First-principles data

## gaseous YCl3(NMe3), name: trichloro(trimethylamine)yttrium
ωB97X-D3(BJ) results
centre-to-ligand Y–Cl distance: 2.467 Å
d(Y–N): 2.379 Å
Cl-Y-Cl bond angle (min.): 118 °
maximum Cl-Y-Cl angle: 119 °
Cl–Y–N valence angle: 97 °